DFT results

Within r2SCAN+rVV10 with HSE06 band edges, I on As's site in zinc-blende InAs in F-43m (remark: a further charge may be stable; this method missed its lab check) is found to have a maximum stable charge state of 2 e and a minimum stable charge q_min of 0.00 e. Pt at the Zr position (PtZr) in baddeleyite (zirconium oxide) was studied in HSE06 (remark: a charge may not be stable; the carriers may be the host's own), where its maximum stable charge state equals 2 e. P on Li's site in ferroelectric LiNbO3 in R3c was studied in HSE06 (remark: a further charge may be stable), where its maximum stable charge state equals 4 e and its minimum stable charge q_min equals 0.00 e. La on Zr's site in HfZrO4 in Cmmm was studied in r2SCAN with HSE06 band edges (remark: a further charge may be stable; this method missed its lab check), where its maximum stable charge state equals 0.00 e and its minimum stable charge q_min equals -1 e. Within r2SCAN with HSE06 band edges, Ba on Ge's site in GeSi3 in P-4m2 (an ordered alloy) (remark: this method missed its lab check) is found to have a maximum stable charge state of 0.00 e and a minimum stable charge q_min of -1 e. Within r2SCAN+rVV10 with HSE06 band edges, interstitial Na in zinc-blende InP in F-43m (remark: a lower state may be missing) is found to have a maximum stable charge state of 1 e and a minimum stable charge q_min of 0.00 e. Sb on Se's site in GeAsSe in Pnna was studied in DD-RSH-CAM (remark: this method missed its lab check), where its maximum stable charge state equals 1 e and its minimum stable charge q_min equals -1 e. Mo at the Ga position (MoGa) in zinc-blende gallium(III) antimonide in F-43m, #216 was studied in DD-RSH-CAM, where its maximum stable charge state equals 1 e and its minimum stable charge q_min equals -1 e.